Ga$_{5}$N$_{2}$P$_{2}$Sb [Cm], neutral gallium-site vacancy (site 3 of 5), 30-atom supercell, elemental reference states by DFT (LDA) (remark: doubtful: it includes the strain energy of another functional's geometry) -> E$_{f}$ 2.72 eV
Y$_{2}$AgSn [P4/mmm], neutral tin-site vacancy, 32-atom supercell, elemental reference states by DFT-PBEsol -> E$_{f}$ 2.39 eV
ScHfCuGa [F-43m], neutral hafnium-site vacancy, 32-atom supercell, elemental reference states by PET-OMat-S (machine-learned potential) -> E$_{f}$ 1.39 eV
ordered Mg$_{0.25}$Cd$_{0.25}$Zn$_{0.5}$O [R3m], neutral oxygen-site vacancy (next to 1 Cd and 3 Mg), 32-atom supercell, elemental reference states by PBEsol+D3(BJ) (remark: doubtful: it includes the strain energy of another functional's geometry) -> E$_{f}$ 5.10 eV
Ga$_{4}$NPAs$_{2}$ [Amm2], neutral gallium-site vacancy (next to 2 N), 32-atom supercell, elemental reference states by DFT (LDA) (remark: doubtful: it includes the strain energy of another functional's geometry) -> E$_{f}$ 2.18 eV
ordered WS$_{0.5}$Se$_{1.5}$ [Imm2], neutral tungsten self-interstitial, 24-atom supercell, elemental reference states by r2SCAN+rVV10 (remark: doubtful: the cells may differ in a second way, such as a distortion that only some of them made, so their differences needn't come from the stated change) -> E$_{f}$ 4.63 eV
Mg3Si2 [P4/mbm], neutral Kr interstitial, 40-atom cell, Si-rich by DFT (LDA) (remark: doubtful: it includes the strain energy of another functional's geometry) -> E$_{f}$ 3.48 eV
Cu$_{9}$Zn$_{2}$Ge [P4/mmm], neutral germanium-site vacancy, 48-atom supercell, elemental reference states by DFT-r2SCAN -> E$_{f}$ 0.92 eV